Calculated properties

Compound; Space group; Case; Method; Remark; Substitution energy [eV]
Ag2SnSiTe4; Fmm2; Cu at the Sn position, 1 in 4; MACE-MPA-0 (machine-learned potential); -; 0.24
CaZr2TeO8; Cmmm; Ba at the Ca position, 1 in 4; SevenNet-l3i5 (machine-learned potential); -; 2.15
magnesium boronitride (Mg3BN3); P4/mmm; Fe at the B position, 1 in 8; PBEsol; -; 3.28
ordered AlAs0.5Sb0.5; R-3m; Bi at the Sb position, 1 in 13; r²SCAN+SOC; doubtful: it includes the strain energy of another functional's geometry; 0.35
ordered Cd0.2Zn0.8O; I-4m2; Bi at the Cd position, 1 in 5; LDA; doubtful: it includes the strain energy of another functional's geometry; 1.31
HfTiTa2Ge2 (hafnium titanium tantalum germanide); I4mm; Nb at the Ta position, 1 in 10; PBEsol; -; -0.17
Ti3NbMn4 intermetallic; Pmmm; vanadium at the Ti position (14-fold site), 1 in 12; HSE06; -; -0.42
YZr3C2S2; P3m1; Si substituting for C (next to 6 Zr), 1 in 8; HSE06; -; 1.91
CaAuIn2 intermetallic; Cmcm; Sr at the Ca position, 1 in 8; r²SCAN+SOC; doubtful: it includes the strain energy of another functional's geometry; 0.05
NaCaVO4 (sodium calcium vanadium oxide); Cmcm; Nb at the vanadium position, 1 in 4; HSE06; -; -0.15
Rh4Ge3Si; Pm; Al substituting for Ge (site 3 of 3), 1 in 12; r²SCAN; -; -0.39
ScAlTiO5 (scandium aluminum titanium oxide); Cmc21; S at the O position (site 4 of 5), 1 in 30; r²SCAN+rVV10; -; 3.71
La2Hf3O9 (lanthanum hafnium oxide); I23; In at the Hf position, 1 in 6; LDA; doubtful: it includes the strain energy of another functional's geometry; 8.24
Ga5Al2Sb7 (gallium aluminum antimonide); Cm; Ge at the Ga position (site 5 of 5), 1 in 15; HSE06; doubtful: it includes the strain energy of another functional's geometry; 1.46
Ga8Te2Se5S; P1; Bi at the Te position (site 2 of 2), 1 in 4; PET-OMat-S (machine-learned potential); doubtful: it includes the strain energy of another functional's geometry; 1.32
SrNbNO2; P4mm; Ba substituting for Sr, 1 in 8; BEEF-vdW; -; 0.07
hexagonal Ni3Sn; -; Be at the Sn position, 1 in 6; HSE06; -; 1.00
Y3Ir2AgIn3; P31m; Zn substituting for Ir, 1 in 6; HSE06; doubtful: it includes the strain energy of another functional's geometry; 0.38
InSiTe3; P-31m; Fe at the In position, 1 in 6; rVV10; doubtful; 1.32
MgCd3SeTe3; Amm2; Cl at the Se position, 1 in 4; r²SCAN; doubtful; 0.67
YAuOSe; Cmme; N substituting for O, 1 in 8; r²SCAN; -; 4.70
TlCr3Se5; P-1; Mn substituting for Cr (site 3 of 4), 1 in 12; r²SCAN; doubtful: it includes the strain energy of another functional's geometry; 0.28
ScCu2O4 (scandium copper oxide); C2/c; La at the Sc position, 1 in 4; r²SCAN+D3(BJ)-ATM; doubtful: it includes the strain energy of another functional's geometry; 0.02
YRh3B2 (yttrium rhodium boride); P6/mmm; N at the B position, 1 in 12; PBEsol; -; 2.22
ZrTiSe3Te; P3m1; Nb at the Ti position, 1 in 4; PET-OMat-S (machine-learned potential); doubtful: it includes the strain energy of another functional's geometry; 0.99
MoMnGaC (molybdenum manganese gallium carbide); P63mc; Si at the C position, 1 in 8; r²SCAN; -; 1.96
stannite copper zinc tin selenide; -; In at the Cu position, 1 in 10; LDA; doubtful: it includes the strain energy of another functional's geometry; 0.43
La6In2C (lanthanum indium carbide); Fm-3m; Cd at the In position, 1 in 8; r²SCAN; -; 0.98
VW intermetallic; Pm-3m; Zr at the vanadium position, 1 in 16; AM05; doubtful: it includes the strain energy of another functional's geometry; 1.46
Ca2RhAl3 intermetallic; R-3m; Sr at the Ca position, 1 in 8; BEEF-vdW; doubtful: it includes the strain energy of another functional's geometry; 0.49
Co2AlSi2 (cobalt aluminum silicide); P-3m1; Ge at the Si position, 1 in 18; BEEF-vdW; -; 0.72
Ta2CSb2; R-3m; W at the Ta position, 1 in 14; r²SCAN+D3(BJ); -; 1.24